Computed values

We ran r2SCAN on a W dopant on a Si site in orthorhombic dinickel silicide [Pnma] (remark: not checked against measurements) and found that its solution energy of W relative to bulk W and bulk Si is 2.93 eV. When an Os dopant on a C site in orthorhombic molybdenum hemicarbide [Pbcn] is calculated with r2SCAN (remark: not checked against measurements), the dissolution energy of Os with bulk Os and diamond as reference states is 5.58 eV. We ran r2SCAN on interstitial Br in Al3Sc [Pm-3m] (most stable site, Br takes a site of Al and pushes that atom out, Br next to 9 Al and 4 Sc, host Al displaced off the lattice sites, Br taken from Br2 gas) (remark: not checked against measurements) and found that its heat of solution without zero-point correction is 4.23 eV and its solution energy E_sol including zero-point energy is 4.24 eV. When one Ar atom in a-MgAl2O4 (lowest-energy solute site in one amorphous cell, centred 2.45 Å from the nearest atom of the solute-free host, minimum solute–host separation r(Ar–Al) = 2.56 Å) is calculated with r2SCAN on r2SCAN+rVV10 geometries (remark: not checked against measurements; a learned potential made the glass), the insertion energy (from the gas phase, negative when bound) is 2.09 eV. We ran r2SCAN on yttrium interstitial in amorphous Si2N2O (charge state +1, EF at midgap, averaged over the lowest-energy site of each cell) (remark: not checked against measurements; a learned potential made the glass; the guest binds to a flaw of the glass in some cells; the glass settled further in some cells) and found that its solution energy referenced to bulk Y is -2.67 eV and its solution energy relative to an isolated Y atom is -6.78 eV. We ran DD-PBE0 on r2SCAN geometries on barium interstitial in amorphous Si2N2O (total cell charge 0, mean over cells of the lowest-energy site) (remark: not checked against measurements; a learned potential made the glass; the guest binds to a flaw of the glass in some cells) and found that its solution energy relative to an isolated Ba atom is -3.44 eV. We ran r2SCAN on a Bi dopant on a Ta site in tetragonal TaTiN2 [I41/amd] (ordered phase of the alloy) (remark: not checked against measurements) and found that its solution energy of Bi relative to bulk Bi and bulk Ta is 7.14 eV. When an extra Ta atom in amorphous InGaZnO4 (charge +5, Fermi level at mid-gap, mean over cells' lowest sites) is calculated with PBEsol on r2SCAN geometries (remark: not checked against measurements; a learned potential made the glass), the solution energy referenced to bulk Ta is -8.68 eV and the solution energy relative to an isolated Ta atom is -17.61 eV. When Ti on Si's site in IrSi [Pnma] (rich limits set by the pure elements or spontaneous vacancies, ignoring other compounds) is calculated with r2SCAN (remark: not checked against measurements), the solution energy of Ti under Ir-rich conditions, relative to bulk Ti is -1.08 eV and the solution energy of Ti under Si-rich conditions, relative to bulk Ti is 0.38 eV. When a Ca dopant on an Al site in tetragonal niobium trialuminide [I4/mmm] (lowest-energy inequivalent site) is calculated with optB86b-vdW on r2SCAN geometries (remark: not checked against measurements), the solution energy of Ca relative to bulk Ca and bulk Al is 2.20 eV. We ran r2SCAN on platinum interstitial in amorphous Al2O3 (total cell charge 0, mean over cells of the lowest-energy site) (remark: not checked against measurements; a learned potential made the glass) and found that its solution energy referenced to bulk Pt is 2.52 eV and its solution energy relative to an isolated Pt atom is -3.14 eV. When an Os dopant on a Si site in cubic nickel disilicide [Fm-3m] (Δμi ≤ 0 and vacancy E_f ≥ 0 as the only bounds on the rich limits, no limits from other compounds) is calculated with optB86b-vdW on r2SCAN geometries (remark: not checked against measurements), the solution energy of Os under Ni-rich conditions, relative to bulk Os is 0.22 eV and the solution energy of Os under Si-rich conditions, relative to bulk Os is 0.71 eV. We ran optB86b-vdW on r2SCAN geometries on interstitial Nb in V2AlC [P63/mmc] (remark: not checked against measurements; it pushes an atom of V off its site) and found that its solution energy of Nb relative to bulk Nb is 4.06 eV. We ran rev-vdW-DF2 on r2SCAN+rVV10 geometries on one N2 molecule in a-SnO2 (lowest-energy solute site in one amorphous cell, centred 2.13 Å from the nearest atom of the solute-free host, minimum solute–host separation r(N–Sn) = 2.26 Å) (remark: not checked against measurements; a learned potential made the glass; for the intact gas, which may also react with the glass) and found that its insertion energy (from the gas phase, negative when bound) is 2.19 eV. We ran PBEsol on r2SCAN geometries on interstitial Mg in RhSi [Pnma] (remark: not checked against measurements; it pushes an atom of Si off its site) and found that its solution energy of Mg relative to bulk Mg is 3.02 eV. We ran PBEsol on rescaled r2SCAN geometries on O trapped at a vacancy of Ta in trigonal ditantalum carbide [P-3m1] (O in a Ta vacancy surrounded by 5 Ta and 1 C, C host atoms displaced from ideal sites, vacancy creation included, O supplied by H2O decomposition to H2, removed Ta to pure Ta) (remark: not checked against measurements) and found that its heat of solution without zero-point correction is 4.33 eV and its energy of dissolution (r2SCAN ZPVE included) is 4.12 eV. When a Sb dopant on a Si site in tetragonal tungsten silicide [I4/mmm] (Δμi ≤ 0 and vacancy E_f ≥ 0 as the only bounds on the rich limits, no limits from other compounds) is calculated with RPBE on r2SCAN geometries (remark: not checked against measurements; may not be converged with the cell's size), the solution energy of Sb under W-rich conditions, relative to bulk Sb is 2.24 eV and the solution energy of Sb under Si-rich conditions, relative to bulk Sb is 2.70 eV. When interstitial Cl in RuO2 [P42/mnm] (most stable site, Cl takes a site of O and pushes that atom out, Cl next to 3 Ru and 8 O, host O displaced off the lattice sites, Cl taken from HCl with release of H2) is calculated with r2SCAN+rVV10 on rescaled r2SCAN geometries (remark: not checked against measurements; run without spin, though r2SCAN would give the crystal moments), the heat of solution without zero-point correction is 5.98 eV and the energy of dissolution (r2SCAN ZPVE included) is 6.00 eV. We ran RPBE on r2SCAN geometries on a Cr dopant on an Al site in hexagonal AlTi2N [P63/mmc] (remark: not checked against measurements) and found that its solution energy of Cr relative to bulk Cr and bulk Al is 1.55 eV. We ran r2SCAN on Zr on W's site in WC [P-6m2] (rich limits set by the pure elements or spontaneous vacancies, ignoring other compounds) (remark: not checked against measurements; may not be converged with the cell's size) and found that its solution energy of Zr under W-rich conditions, relative to bulk Zr is 1.08 eV and its solution energy of Zr under C-rich conditions, relative to bulk Zr is 0.62 eV. When a Ga dopant on a Hf site in cubic hafnium monocarbide [Fm-3m] is calculated with r2SCAN (remark: not checked against measurements), the solution energy of Ga relative to bulk Ga and bulk Hf is 6.04 eV. We ran RPBE on r2SCAN geometries on Cd on Ta's site in TaN [P-62m] (the lowest of the inequivalent sites, rich limits set by the pure elements or spontaneous vacancies, ignoring other compounds) (remark: not checked against measurements; may not be converged with the cell's size) and found that its solution energy of Cd under Ta-rich conditions, relative to bulk Cd is 4.11 eV and its solution energy of Cd under N-rich conditions, relative to bulk Cd is 2.14 eV. When cobalt interstitial in amorphous Ta3N5 (charge state +2, EF at midgap, averaged over the lowest-energy site of each cell) is calculated with DD-PBE0 on r2SCAN geometries (remark: not checked against measurements; a learned potential made the glass; the glass settled further in some cells), the solution energy relative to an isolated Co atom is -5.24 eV. We ran PBEsol on r2SCAN geometries on Ir on Si's site in ZrSi2 [Cmcm] (the lowest of the inequivalent sites) (remark: not checked against measurements) and found that its solution energy of Ir relative to bulk Ir and bulk Si is 0.02 eV. When an extra Ir atom in amorphous Y2Si2O7 (charge -1, Fermi level at mid-gap, mean over cells' lowest sites) is calculated with r2SCAN+rVV10 on r2SCAN geometries (remark: not checked against measurements; a learned potential made the glass; the glass settled further in some cells), the solution energy referenced to bulk Ir is 4.47 eV and the solution energy relative to an isolated Ir atom is -3.11 eV. When an added Sn atom in hydrogenated amorphous silicon carbide with 42% H (SiC:H) (total cell charge 0, mean over cells of the lowest-energy site) is calculated with PBEsol on r2SCAN geometries (remark: not checked against measurements; the glass is a bond-switching model), the solution energy referenced to bulk Sn is 1.71 eV and the solution energy relative to an isolated Sn atom is -1.86 eV. We ran RPBE on rescaled r2SCAN geometries on Br in an interstitial position in orthorhombic molybdenum mononitride [Pnma] (ground-state site, Br source: HBr, by-product: H2) (remark: not checked against measurements; the defect's cell may have distorted, which slightly raises its energy; the small cell strains the interstitial, raising its energy) and found that its heat of solution without zero-point correction is 8.50 eV and its energy of dissolution (r2SCAN ZPVE included) is 8.53 eV. We ran optB86b-vdW on r2SCAN geometries on a Ca substitutional in cubic aluminium [Fm-3m] (remark: not checked against measurements) and found that its solution energy of Ca relative to bulk Ca is 0.18 eV. When one N2 molecule in a-Y2O3 (lowest-energy solute site in one amorphous cell, centred 1.04 Å from the nearest atom of the solute-free host, minimum solute–host separation r(N–Y) = 2.46 Å) is calculated with r2SCAN+rVV10 (remark: not checked against measurements; a learned potential made the glass; bonds of the glass change), the insertion energy (from the gas phase, negative when bound) is 0.27 eV and the zero-point energy (ZPE) contribution to the energy of solution is 0.07 eV. We ran PBE0-D3(BJ) on r2SCAN+rVV10 geometries on one He atom in a-GeSe2 (lowest-energy solute site in one amorphous cell, centred 3.54 Å from the nearest atom of the solute-free host, minimum solute–host separation r(He–Se) = 3.54 Å) (remark: not checked against measurements; a learned potential made the glass) and found that its insertion energy (from the gas phase, negative when bound) is -0.04 eV. We ran DD-PBE0 on r2SCAN geometries on nickel interstitial in amorphous La2O3 (total cell charge 0, mean over cells of the lowest-energy site) (remark: not checked against measurements; a learned potential made the glass; charge or spin leaves the guest in some cells; the glass settled further in some cells) and found that its solution energy relative to an isolated Ni atom is -2.67 eV. We ran r2SCAN on a Be dopant on a Ta site in tetragonal Ta4N5 [I4/m] (remark: not checked against measurements) and found that its solution energy of Be relative to bulk Be and bulk Ta is 1.17 eV.